DFT results

Formula  System  Method  Remark  log₁₀ of uptake rate on TiN(100) over Al2O3 (lower limit, 250 °C)  Upper estimate of the log10 relative uptake rate, TiN (100) versus Al2O3, at 250 °C
bare TiN(100) versus amorphous Al2O3 with 7.2 OH per nm²  initial uptake of MoO2Cl2 after the inhibitor 1,2,4-triazole (100 Pa; a layer with a one-molecule gap in each cell wherever it stays), precursor at 10 Pa  transition-state theory on optB88-vdW//r2SCAN+rVV10 (no better than guessing on published processes)  r2SCAN+rVV10 missed its lab check on sticking probabilities; first steps on ideal surfaces, not a film's selectivity; one patch of a glass that a learned potential made; the limits are for a further step that takes 1 s or no time; the slab has a lower form; this approach missed its lab check on selectivity  -2.1  0.0